Calculated properties

## (11-20)-oriented CuInO₃ surface [R3m, No. 160], film thickness 8.5 Å
HSE06 results
remark: doubtful: the cells may differ in a second way, such as a distortion that only some of them made, so their differences needn't come from the stated change
electron affinity (EA): 5.31 eV

## (010)-oriented CdN₂Si surface [Pna2₁, No. 33], film thickness 16.7 Å
r²SCAN results
electron affinity (EA): 3.89 eV

## (010)-oriented Al₄As₄GaP surface [Cm, No. 8], film thickness 4.0 Å
PBEsol results
electron affinity (EA): 3.76 eV

## YScCSe [P63mc], (11-20) surface, 5.4 Å film
PBEsol results
electron affinity (EA): 3.36 eV

## (001)-oriented BeGeTe₄Tl₂ surface [I-42m, No. 121], film thickness 13.1 Å
r²SCAN results
electron affinity (EA): 4.50 eV

## Hf₃S₅Se₃Ti [Cm, No. 8], isolated sheet, 2 monolayers
r2SCAN+D3(BJ) results
remark: doubtful
electron affinity (EA): 5.46 eV

## Rb2CdF2Cl2 [I4/mmm], (100) surface, 9.1 Å film
LDA results
electron affinity (EA): 2.63 eV

## (010)-oriented AgBaBiTe₃ surface [P2₁/m, No. 11], film thickness 6.8 Å
r2SCAN+rVV10 results
electron affinity (EA): 3.62 eV

## NaAlF₄ (sodium tetrafluoroaluminate) [Cmcm, No. 63], (110) slab, film thickness 10.6 Å
r²SCAN results
electron affinity (EA): 1.39 eV

## (100)-oriented BaIn₂Te₄ surface [I422, No. 97], film thickness 16.9 Å
LDA results
electron affinity (EA): 4.52 eV

## (110)-oriented CoGeNb surface [F-43m, No. 216], film thickness 18.0 Å
PBEsol results
electron affinity (EA): 4.26 eV

## (11-20)-oriented CdSe₂Te₂Zn₃ surface [R3m, No. 160], film thickness 4.2 Å
PBEsol results
electron affinity (EA): 3.34 eV

## MoSSe [Pmmn], sheet, 4 layers
rVV10 results
electron affinity (EA): 4.43 eV

## Hf₂S₃Se [P-3m1, No. 164], isolated sheet, layer number N = 1
LDA results
electron affinity (EA): 5.53 eV

## In2AlAs2Sb [I-4m2], (100) surface, 8.6 Å film
HISS+SOC results
electron affinity (EA): 3.78 eV

## (001)-oriented Cs₄O₄Ru surface [I4/m, No. 87], film thickness 8.8 Å
r²SCAN results
remark: not the ground state
electron affinity (EA): 1.61 eV

## (100)-oriented Cs₂H₄Pd surface [P4₂/mnm, No. 136], film thickness 12.2 Å
BEEF-vdW results
electron affinity (EA): 1.75 eV

## Mo₂Se₃Te [P2/m, No. 10], isolated sheet, 2 monolayers
rev-vdW-DF2 results
electron affinity (EA): 3.93 eV

## (100)-oriented Al₃In₂N₅ surface [C2, No. 5], film thickness 14.6 Å
AM05 results
electron affinity (EA): 3.20 eV

## (110)-oriented Al₂SSi surface [I-42d, No. 122], film thickness 11.7 Å
WC results
electron affinity (EA): 4.37 eV

## (100)-oriented Mn₂O₈Sn₃ surface [C2/m, No. 12], film thickness 10.0 Å
HSE06 results
electron affinity (EA): 3.36 eV

## (11-20)-oriented AsPSc₂ surface [P6₃/mmc, No. 194], film thickness 3.8 Å
PBEsol results
electron affinity (EA): 4.43 eV

## Zr3S2Se3Te, sheet
HSE06 results
electron affinity (EA): 4.93 eV

## (100)-oriented Al₂CaTe₄ surface [I422, No. 97], film thickness 4.0 Å
PBEsol results
electron affinity (EA): 3.47 eV

## (11-20)-oriented Cd₄S₃Te surface [R3m, No. 160], film thickness 4.2 Å
BLYP+D3 results
electron affinity (EA): 3.08 eV

## BaY2NiO5 [Immm], (100) surface, 3.7 Å film
r²SCAN results
remark: not the ground state
electron affinity (EA): 1.81 eV

## (11-20)-oriented Br₆CsSbSr surface [P312, No. 149], film thickness 15.2 Å
LDA results
remark: doubtful: the cells may differ in a second way, such as a distortion that only some of them made, so their differences needn't come from the stated change
electron affinity (EA): 3.91 eV

## (11-20)-oriented ClCsF₆ surface [R-3, No. 148], film thickness 15.8 Å
LDA results
electron affinity (EA): 5.29 eV

## Sc₂Te₃ (scandium(III) telluride) [R-3c, No. 167], (0001) slab, film thickness 9.9 Å
optPBE-vdW results
electron affinity (EA): 4.80 eV

## (100)-oriented BeTe₃Zn₂ surface [Imm2, No. 44], film thickness 4.2 Å
HSE12 results
electron affinity (EA): 2.54 eV

## rhombohedral arsenic telluride, isolated sheet, layer number N = 1
MVS results
electron affinity (EA): 4.03 eV

## KAsF₆ (potassium hexafluoroarsenate) [C2/m, No. 12], (010) slab, film thickness 11.5 Å
LDA results
electron affinity (EA): 4.23 eV